{"formula": "dissociation of adsorbed Zn(C2H5)F into adsorbed Zn(C2H5) and F on Mo(110)", "xc": "harmonic transition-state theory on RPBE//rev-vdW-DF2", "remark": "no saddle, as the path falls straight to the products", "log10 of the backward rate constant in s⁻¹ (300 °C, per site at unit coverages)": 4.2, "log10 of the reaction probability per collision from the gas (300 °C)": -0.1}
{"formula": "the reaction Ru(PhEt)(chd)* → Ru(chd)* + PhEt* on Ru(10-15)", "case": "PhEt: ethylbenzene, chd: 1,3-cyclohexadiene", "xc": "harmonic transition-state theory on optB88-vdW//rev-vdW-DF2", "remark": "the same calculation in rev-vdW-DF2 missed its lab check on barriers; the barrier may be too low, as DFT didn't follow the whole path", "log10 of the backward rate constant in s⁻¹ (300 °C, per site at unit coverages)": 6.7, "log10 of the reaction probability per collision from the gas (300 °C)": 0.0}
{"formula": "splitting of adsorbed SiHI3 into adsorbed SiHI2 and one iodine adatom on the silicon-terminated (10-11) plane of hexagonal MoSi2", "xc": "harmonic transition-state theory on rev-vdW-DF2", "remark": "this method missed its lab check on barriers; the surface itself rearranges; an adsorbate has partly split; the saddle is mainly another motion than the bond's breaking; further bonds break past the saddle", "log10 of the backward rate constant in s⁻¹ (300 °C, per site at unit coverages)": -1.3}
{"formula": "reaction TiI4* + Si* → TiI3* + SiI* on Si/Ti-terminated C54-TiSi2(131) (axes a < b < c)", "xc": "harmonic transition-state theory on RPBE//rev-vdW-DF2", "remark": "the surface itself rearranges; close to its periodic image, so may depend on the cell's size", "log10 of the backward rate constant in s⁻¹ (300 °C, per site at unit coverages)": 6.8}